First-principles data

According to HSE06, Pt at an interstitial site in ordered In0.25Al0.75As (P-43m) (atomically ordered alloy) has a distance from the Pt atom to its nearest neighbour, As (charge +1) of 2.34 Å, a distance from the Pt atom to its nearest neighbour, Al (charge 0) of 2.46 Å and a distance from the Pt atom to its nearest neighbour, Al (charge -1) of 2.43 Å.